We ran DFT (LDA) on Al4P2AsSb (space group R3m) and found that its E_form is -0.40 eV atom⁻¹. We ran MACE-MPA-0 (machine-learned potential) on CdZrN2 (space group #166) and found that its E_form is -0.71 eV atom⁻¹. When Ba2SrTl3S3Cl3 (space group #8) is calculated with rVV10, the E_form is -1.75 eV atom⁻¹. When Al3As2Bi (space group #44) is calculated with MACE-MPA-0+D3(BJ) (machine-learned potential), the E_form is -0.18 eV atom⁻¹. We ran optB88-vdW on Na4PdPtH4 (space group #65) and found that its E_form is -0.34 eV atom⁻¹. When Ge4SF6 (space group #146) is calculated with r2SCAN+D3(BJ), the E_form is -1.79 eV atom⁻¹. When K2PbSSe (space group #11) is calculated with DFT-r2SCAN, the E_form is -1.07 eV atom⁻¹. When CsVBr6 (space group #12) is calculated with r2SCAN+rVV10 (remark: doubtful: it includes the strain energy of another functional's geometry), the E_form is -1.29 eV atom⁻¹.